Within DD-PBE0 on HSE06 geometries, Sc incorporated on the Al sublattice in sapphire (Al2O3) (charge +1, spin 1/2, about C1 symmetry, nucleus: Al with 6 O at 1.82 to 2.01 Å, 2.01 Å from the atom with the most spin) (remark: the isotropic part lacks core polarization) is found to have a ²⁷Al Fermi contact coupling A_iso of -9.26 MHz and an axial part b of the aluminum-27 hyperfine interaction (A∥ = A_iso + 2b) of 0.78 MHz.

The Zn–Mg complex (Zn_Al–Mg_Al) in AlN (charge 0, spin 1, about Cs symmetry, nucleus: Al with 4 N at 1.88 to 1.89 Å, 1.88 Å from the atom with the most spin, mean of 2 alike) was studied in hybrid DFT (HSE06) (remark: the isotropic part lacks core polarization), where its ²⁷Al Fermi contact coupling A_iso equals -12.6 MHz and its axial part b of the aluminum-27 hyperfine interaction (A∥ = A_iso + 2b) equals 0.53 MHz.